We ran rev-vdW-DF2 on Mo(N(CH3)2)2(NH3) adsorbed on Mo/N-terminated β-Mo2N(001) (remark: this method missed its lab check) and found that its formation energy w.r.t. Mo(s) + CH4(g) + NH3(g) + H2(g) is 0.99 eV.
We ran RPBE//rev-vdW-DF2 on adsorbed cyclo-C(CHC)CCHCHCCH(O) on the (10-15) surface of ruthenium (remark: the same calculation in rev-vdW-DF2 missed its lab check) and found that its formation energy relative to CH4(g), H2O(g) and H2(g) is 11.65 eV.
When one F atom replacing one O atom in amorphous In-Ga-Zn oxide (In:Ga:Zn atomic ratio 2:1:1) (O site with nearest neighbors before doping at 1.86 and 1.88 Å (Ga), 2.10 Å (Zn) and 2.14 Å (In), E_C − E_F = 0, energies referred to ½F2 and ½O2) is calculated with r2SCAN (remark: a learned potential made the glass; not checked against measurements; one site in one model), the charged-state formation energy (q = +1) is -0.35 eV.
When amorphous indium zinc oxide (In:Zn = 5:1 in atomic ratio) with interstitial fluorine (at a site where it rests at charge -1 as a fluoride ion, with F bonded to In at 2.29 Å, Zn at 2.30 Å, In at 2.35 Å, In at 2.65 Å, Fermi level at the conduction band minimum, against ½F2) is calculated with HSE06 (relaxed in HSE06) (remark: a learned potential made the glass; not checked against measurements; one site in one model), the charged-state formation energy (q = -1) is -2.98 eV.
When MoCp(NO) adsorbed on Mo(321) is calculated with rev-vdW-DF2 (remark: this method missed its lab check; some starts fell apart, so it may be short-lived), the ΔE_f (vs. Mo(s), CH4(g), NH3(g), H2O(g), H2(g)) is 4.21 eV.
When amorphous gallium zinc oxide (Ga:Zn = 2:1 in atomic ratio) with interstitial oxygen (at a site where it rests at charge 0 as a peroxide ion, with O bonded to Ga at 1.92 Å, Zn at 1.96 Å, and O bonded to Ga at 1.87 Å, Fermi level at the conduction band minimum, against ½O2) is calculated with HISS (remark: a learned potential made the glass; not checked against measurements, and a related check on crystals missed; one site in one model), the charged-state formation energy (q = 0) is 1.29 eV and the charged-state formation energy (q = -2) is -3.29 eV.
We ran rev-vdW-DF2 on SiH adsorbed on Si-terminated ZrSi2(021) (axes c < a < b) (remark: this method missed its lab check) and found that its formation energy referenced to gas-phase SiH4 and H2 is -0.77 eV.
When CH3N(CH3)CHC(CH2)O adsorbed on the Cu (111) facet is calculated with RPBE//rev-vdW-DF2 (remark: the same calculation in rev-vdW-DF2 missed its lab check), the ΔE_f [CH4(g)/H2O(g)/NH3(g)/H2(g) reference] is 8.02 eV.
When Al(CH3CH(CH2)CH3)Cp adsorbed on Al/Ni-terminated NiAl(110) is calculated with optB88-vdW//rev-vdW-DF2 (remark: the same calculation in rev-vdW-DF2 missed its lab check), the formation energy relative to Al(s), CH4(g) and H2(g) is 6.78 eV.
When substitutional F on the O site in amorphous Ga-Zn-O (Ga:Zn = 5:1) (O site originally coordinated by two Ga (1.81, 1.84 Å) and one Zn (2.08 Å), Fermi level at the CBM, referenced to ½F2 and ½O2) is calculated with DD-PBE0 (remark: a learned potential made the glass; not checked against measurements; one site in one model), the charged-state formation energy (q = +1) is 0.87 eV and the charged-state formation energy (q = -1) is -0.01 eV.
We ran optB88-vdW//rev-vdW-DF2 on cyclo[C(CHC)CHCHCHCH] adsorbed on Rh(111) precovered with 4.0 CO per nm² (surface cell area 1.01 nm²) (remark: the same calculation in rev-vdW-DF2 missed its lab check on clean surfaces) and found that its formation energy referenced to gas-phase CH4 and H2 is 6.00 eV and its weakening of adsorption relative to the clean surface (positive if weaker) is -0.22 eV.
We ran RPBE//rev-vdW-DF2 on atomic O adsorbed on Si-terminated tetragonal MoSi2(112) precovered with 12.1 O per nm² (1.24 nm² cell) (remark: the same calculation in rev-vdW-DF2 missed its lab check on clean surfaces; the surface itself rearranges; the layer rearranges into a higher form than its reference, and a lower one may exist; the layer has a lower arrangement that the search missed; may include a further rebuilding of the surface) and found that its formation energy referenced to gas-phase H2O and H2 is -0.31 eV and its weakening of adsorption relative to the clean surface (positive if weaker) is 0.15 eV.
We ran HSE06 on one F atom replacing one O atom in amorphous In-Ga-Zn oxide (In:Ga:Zn atomic ratio 1:3:2) (O site originally coordinated by three Ga (1.86, 1.87, 2.19 Å) and one In (2.30 Å), E_F at the CBM, referenced to ½F2 and ½O2) (remark: a learned potential made the glass; not checked against measurements; one site in one model; the ion has left its site, so it's more like an interstitial near a neutral vacancy) and found that its charged-state formation energy (q = -1) is 0.08 eV.
When a single F-for-O substitution in amorphous-phase InGaZnO4 (O site originally coordinated by Ga (1.86 Å), Zn (1.97 Å) and In (2.21 Å), E_F at the CBM, referenced to ½F2 and ½O2) is calculated with HISS (remark: a learned potential made the glass; not checked against measurements; one site in one model), the charged-state formation energy (q = +1) is -0.40 eV.
We ran RPBE//rev-vdW-DF2 on Al(CH3)Cl(ads) on RuAl(100) with Al termination (remark: the same calculation in rev-vdW-DF2 missed its lab check) and found that its formation energy w.r.t. Al(s) + CH4(g) + HCl(g) + H2(g) is -0.74 eV.
When V_O defect in the interface region of a-HfO2 on a-In3GaZn2O8 (layer: amorphous In3GaZn2O8, distance from interface 1: 0.5 Å, bonded atoms: 1 Ga + 1 Hf + 1 Zn, Fermi level: VBM of a-In3GaZn2O8, reference: O2 molecules) is calculated with HSE06 (remark: one site in one model; not checked against measurements), the ΔH_f (q = +1) is 2.52 eV and the ΔH_f (q = 0) is 3.67 eV.
When SiClI adsorbed on Si-terminated TiSi(210) (axes b < c < a) is calculated with r2SCAN+rVV10//rev-vdW-DF2 (remark: the same calculation in rev-vdW-DF2 missed its lab check), the ΔE_f [HCl(g)/SiH4(g)/HI(g)/H2(g) reference] is -2.75 eV.
When CH3CH2CH2C adsorbed on the Ir (111) facet is calculated with RPBE//rev-vdW-DF2 (remark: the same calculation in rev-vdW-DF2 missed its lab check), the formation energy referenced to gas-phase CH4 and H2 is 2.95 eV.
We ran DD-PBE0 on interstitial O in amorphous In-Ga-Zn oxide (In:Ga:Zn = 1:3:6) (at a site where it rests at charge 0 as a peroxide ion, with O bonded to Ga at 1.92 Å, Zn at 2.02 Å, and O bonded to Zn at 2.05 Å, Zn at 2.06 Å, In at 2.65 Å, Fermi level at the conduction band minimum, against ½O2) (remark: a learned potential made the glass; not checked against measurements, and a related check on crystals missed; a single hole may be bound too weakly; one site in one model) and found that its charged-state formation energy (q = -1) is 0.02 eV.
When SiClN(C(CH3)(NCH3))(CH3) adsorbed on Ru/Si-terminated CsCl-type RuSi(110) is calculated with RPBE//rev-vdW-DF2 (remark: the same calculation in rev-vdW-DF2 missed its lab check), the formation energy relative to CH4(g), NH3(g), SiH4(g), HCl(g) and H2(g) is 3.80 eV.
We ran HSE06 (relaxed in HSE06) on N on O's site in amorphous In-Ga-Zn oxide (In:Ga:Zn = 2:3:1) (at an O site originally bonded to Ga at 1.91 Å, Zn at 1.95 Å, Zn at 1.98 Å, In at 2.20 Å, Fermi level at the conduction band minimum, against ½N2 and ½O2) (remark: a learned potential made the glass; not checked against measurements, and a related check on crystals missed; one site in one model) and found that its charged-state formation energy (q = 0) is 4.76 eV and its charged-state formation energy (q = -1) is 3.28 eV.
We ran r2SCAN on amorphous indium zinc oxide (In:Zn = 2:1 in atomic ratio) with interstitial fluorine (site of a three-coordinate fluoride anion at charge -1, F bound to two Zn atoms at 2.05 and 2.34 Å and one In at 2.25 Å, Fermi energy at the conduction band edge, with respect to ½F2) (remark: a learned potential made the glass; not checked against measurements; one site in one model) and found that its charged-state formation energy (q = -1) is -2.93 eV.
When adsorbed CH3CCCCH2 on Co/Si-terminated CoSi2(110) is calculated with optB88-vdW//rev-vdW-DF2 (remark: the same calculation in rev-vdW-DF2 missed its lab check), the formation energy referenced to gas-phase CH4 and H2 is 5.15 eV.
We ran HSE06 (relaxed in HSE06) on an interstitial N2 molecule in amorphous In-Ga-Zn oxide (In:Ga:Zn = 1:4:1) (at a site beside a void where it rests at charge 0 as an N2 molecule, with N bonded to no metal, and N bonded to In at 2.48 Å, Fermi level at the conduction band minimum, against N2 gas) (remark: a learned potential made the glass; not checked against measurements; without dispersion; one site in one model) and found that its charged-state formation energy (q = 0) is 1.74 eV.